DFT results

Sr3CaAl8 (P3m1), Sn substituting for Al (site 1 of 4), 1 in 24
functional: optB88-vdW
N(E) within ~0.4 eV of E_F: 0.487 states/eV per atom

Zr2NiGe2 (C2/m), Co substituting for Ni, 1 in 6
functional: vdW-DF-C09
N(E) within ~0.4 eV of E_F: 0.538 states/eV per atom

MoNi2Si3 (R3m)
functional: DFT-LDA
N(E) within ~0.4 eV of E_F: 0.475 states/eV per atom

Ca2Pt2Pd2P3 (I-4m2), neutral Pd-on-P antisite (4-fold site), 36-atom cell
functional: HSE06 hybrid DFT
N(E) within ~0.4 eV of E_F: 0.275 states/eV per atom

RhIr2Te6 (C2/m)
functional: DFT (PBEsol)
N(E) within ~0.4 eV of E_F: 0.285 states/eV per atom
arithmetic mean of the Voigt and Reuss shear moduli: 49.52 GPa
E_Hill: 126.9 GPa
Poisson's ratio from the Hill-averaged bulk and shear moduli: 0.281

Nb5Si2P (Fmmm), antimony replacing phosphorus, sublattice concentration 1/4
functional: HSE12s
N(E) within ~0.4 eV of E_F: 0.423 states/eV per atom

cubic BaMoO3
functional: HSE12
N(E) within ~0.4 eV of E_F: 0.265 states/eV per atom

V6PtNi (Pm-3), neutral Ni-on-V antisite, 32-atom cell
functional: r2SCAN meta-GGA
N(E) within ~0.4 eV of E_F: 1.140 states/eV per atom

CoCuSn2 (P-6m2), neutral tin antisite on the copper site, supercell of 32 atoms
functional: DFT (PBEsol)
N(E) within ~0.4 eV of E_F: 0.707 states/eV per atom

Ni4CuIn (F-43m), silver replacing nickel, sublattice concentration 1/16
functional: HSE06 hybrid DFT
remark: not the ground state; doubtful
N(E) within ~0.4 eV of E_F: 0.622 states/eV per atom

NiGa5 (I4/mcm), manganese replacing nickel, sublattice concentration 1/4
functional: DFT (PBEsol)
remark: doubtful
N(E) within ~0.4 eV of E_F: 0.408 states/eV per atom

Si3C2Ge (P1), aluminum replacing silicon (site 1 of 6), sublattice concentration 1/12
functional: DFT (PBEsol)
N(E) within ~0.4 eV of E_F: 0.113 states/eV per atom

LaRu2Ga2B (P4/mmm), neutral vacancy on the gallium sublattice, supercell of 24 atoms
functional: MS-B86bl
N(E) within ~0.4 eV of E_F: 0.445 states/eV per atom

Au14AgAl (P4/mmm), neutral silver antisite on the gold site (site 4 of 5), supercell of 32 atoms
functional: DFT (PBEsol)
N(E) within ~0.4 eV of E_F: 0.299 states/eV per atom

LiPd2 (Fd-3m)
functional: DFT (PBEsol)
N(E) within ~0.4 eV of E_F: 0.432 states/eV per atom

SrPt4Ge12 (Im-3)
functional: MS0
N(E) within ~0.4 eV of E_F: 0.464 states/eV per atom

TaMo7 (P4/mmm), neutral molybdenum antisite on the tantalum site, supercell of 32 atoms
functional: r2SCAN meta-GGA
N(E) within ~0.4 eV of E_F: 0.522 states/eV per atom

ScRh2CoB (P4/mmm)
functional: BEEF-vdW
N(E) within ~0.4 eV of E_F: 0.463 states/eV per atom
spin polarization near the Fermi level: -55.18 %
maximum spin magnetic moment on a single atom: 0.893 μB

HfNb2IrO8 (Cmmm), neutral hafnium antisite on the niobium site, supercell of 24 atoms
functional: optB88-vdW
N(E) within ~0.4 eV of E_F: 0.110 states/eV per atom

Pd5ZnBi (P4/mmm)
functional: mBEEF
N(E) within ~0.4 eV of E_F: 0.517 states/eV per atom

Ti3TaS2Te5Se (Pm)
functional: DFT-LDA
N(E) within ~0.4 eV of E_F: 0.558 states/eV per atom

MgNiSi (P4/nmm)
functional: r2SCAN meta-GGA
N(E) within ~0.4 eV of E_F: 0.512 states/eV per atom

Mo6C5 (C2/m)
functional: HSE06 hybrid DFT
N(E) within ~0.4 eV of E_F: 0.487 states/eV per atom

Ti2CoAl (Cm), Ta substituting for Ti (3-fold site), 1 in 18
functional: DFT (PBEsol)
N(E) within ~0.4 eV of E_F: 1.027 states/eV per atom
cell spin magnetic moment: 0.000 μB
maximum spin magnetic moment on a single atom: 0.000 μB